Simulation summary

r2SCAN with the RPA's correction run on tetragonal BaPt2In2 (I4/mmm, tetragonal), neutral indium-site vacancy (V_In) finished: RPA-corrected indium vacancy formation energy = 1.69 eV